First-principles data

- non-crystalline InGaZnO₄, Ga atom (bonded to 6 O; to 5 O without the defect; 2.75 Å from the defect) at interstitial H (charge +1; as a hydroxyl; nearest metals Ga at 2.5 Å, Zn at 2.5 Å, Zn at 2.7 Å, Ga at 2.8 Å and Ga at 3.0 Å): DFT (r2SCAN) (remark: not checked against measurements; a learned potential made the glass; includes a lasting rearrangement of the glass; without the cell's charged background, about 0.2 eV higher per unit of positive charge; with the core hole its sign may differ) initial-state contribution to the Ga 1s binding energy shift from the average over Ga atoms in the defect-free film -0.22 eV, defect-induced initial-state shift in the Ga 1s binding energy of the same atom -0.10 eV